DFT results

Calculations on ordered HgAs1.25P0.75 (No. 1) with AM05 yield a volume of 25.7 Å³/atom.
With r2SCAN, we obtain for ZrSi2O6 (No. 12) a calculated band gap of 4.35 eV.